DFT results

Crystal	System	Method	Mean bond distance of the stretching bonds [Å]	Longitudinal interatomic force constant (Cartesian IFC) of the bond [eV/Å²]	Weight of the assigned motion in the band [%]
α-cristobalite SiO2(101) with 4.9 single silanols per nm²	band of the Si-O stretch of O bonded to Hf and Si (mixed with the Hf-O stretch of O bonded to Hf and Si; one mode per cell) at the reacting site before the step Hf-O-H* + HfCl4 → Hf-O-HfCl3* + HCl (earlier: HfCl4 binds at O-H and loses Cl as HCl, then H2O replaces the grafted group's Cl with OH, releasing HCl (three times)), 1.6 nm² cell	r2SCAN+rVV10	1.608	26.6	49